## TiCoAgCu [P4mm, no. 99], at 4 GPa
DFT (r2SCAN) results
lattice constant a: 3.008 Å
lattice constant c: 5.934 Å
density: 8.605 g/cm³
mean distance to the nearest neighbour: 2.510 Å
shortest distance from Ti to its first shell of neighbours: 2.407 Å
longest distance from Ti to its first shell of neighbours: 3.076 Å